crystal; space group; system; method; remark; specific surface energy [J/m^2]
SnIrTa; F-43m; (110) slab; r2SCAN+rVV10; -; 2.57
Mn2ReB; Cmcm; (021) slab; DFT (r2SCAN); -; 2.47
GeRu3O8; Pmmm; (210) slab; DFT (r2SCAN); -; 1.60
Ti3NiZn2O9; P-3; (0001) slab; DFT (r2SCAN); -; 0.73
Cu3K2Se3; Cmcm; (132) slab; r2SCAN+rVV10; -; 0.34
GeBrF; Pna2_1; (010) slab; DFT (r2SCAN); -; 0.04
Gd2Fe3Ni7; R3m; (0001) surface; DFT (r2SCAN); -; 1.72
Ag2MgTe2; Fdd2; (100) surface; r2SCAN+rVV10; -; 0.30
ordered PtSn0.25Ge0.75Te; R3; (2-1-13) slab; r2SCAN+rVV10; may be polar; 1.15
SiSF8; R3m; (11-20) slab; r2SCAN+rVV10; -; 0.07
GaSn7; P-43m; (210) surface; DFT (r2SCAN); -; 0.68
ZnPb3O4; P2_13; (201) slab; DFT (r2SCAN); -; 0.40
Cd3Li2GeTe4S2; P1; (101) slab; DFT (r2SCAN); -; 0.30
Nb2Ti2Ba3KO12; P-4m2; (001) slab; DFT (r2SCAN); -; 1.02
BaGeAs2; I-42d; (100) slab; DFT (r2SCAN); -; 0.60
GaBeBO4; I2_12_12_1; (110) slab; DFT (r2SCAN); -; 0.67
Co3Ni4Si13As; R3; (3-1-21) surface, no spin; DFT (r2SCAN); -; 1.26
nitrogen(III) fluoride; R3c; (02-21) slab; r2SCAN+rVV10; -; 0.06
Mn6AlSi; P4/mmm; (113) surface; DFT (r2SCAN); -; 1.99
Ba3SrSc2Ta2O12; P42/mcm; (100) surface; DFT (r2SCAN); -; 1.21
BiTl; Pm-3m; (221) slab; DFT (r2SCAN); perhaps lowered by a distortion; 0.11
spinel Rh2MnO4; -; (111) slab; DFT (r2SCAN); -; 1.54
Al4Ga2O9; P-3c1; (11-23) slab; DFT (r2SCAN); -; 1.93
Co4Sn6Te3S3; R3; (2-1-13) surface, no spin; DFT (r2SCAN); may be polar; 0.85
beryllium orthosilicate; R-3; (01-12) slab; DFT (r2SCAN); -; 1.43
Be2Ge3O8; C2/m; (100) slab; DFT (r2SCAN); -; 0.63
Pt2FeSbO8; P2; (110) slab; r2SCAN+U; may be polar; 1.54
Be4PdLi; F-43m; (311) slab; DFT (r2SCAN); -; 2.00
FeMnBaF7; P2_1/c; (10-2) slab; r2SCAN+U; -; 0.38
Cs2TlScB2O6; P2_1; (102) slab; DFT (r2SCAN); perhaps lowered by a distortion; 0.18
Sr2SF2; P-3m1; (01-11) slab; DFT (r2SCAN); -; 0.42
MnMgSe2; P-4m2; (113) slab; DFT (r2SCAN); -; 0.66